Simulation summary

r2SCAN run on PdAu₆ in P4/mmm, #123 finished: average Pd Bader charge = 0.10 e, average Au Bader charge = -0.02 e
r2SCAN run on LaNi₄P₁₂ in Im3̄, #204 finished: average La Bader charge = 1.63 e, average Ni Bader charge = 0.18 e, average P Bader charge = -0.19 e
r2SCAN run on Ti₂MnRh in P4/mmm, #123 finished: average Ti Bader charge = 1.31 e, average Mn Bader charge = -1.14 e, average Rh Bader charge = -1.48 e
r2SCAN run on TmTl in Pm3̄m, #221 finished: average Tm Bader charge = 1.40 e, average Tl Bader charge = -1.40 e
r2SCAN run on HfRuP in Pnma, #62 finished: average Hf Bader charge = 1.69 e, average Ru Bader charge = -0.61 e, average P Bader charge = -1.07 e
r2SCAN+rVV10 run on Cs₂AcPuS₄ in P2/m, #10 finished: average Cs Bader charge = 0.79 e, average Ac Bader charge = 2.05 e, average Pu Bader charge = 1.85 e, average S Bader charge = -1.37 e
r2SCAN+rVV10 run on C₄H₁₀K₂O₁₂P₄Zn₂ in P1̄, #2 finished: average K Bader charge = 0.89 e, average Zn Bader charge = 1.40 e, average H Bader charge = 0.18 e, average C Bader charge = -0.69 e, average P Bader charge = 3.66 e, average O Bader charge = -1.52 e
r2SCAN run on BaRhIrGa₂ in P4/nmm, #129 finished: average Ba Bader charge = 1.26 e, average Rh Bader charge = -0.73 e, average Ir Bader charge = -1.32 e, average Ga Bader charge = 0.40 e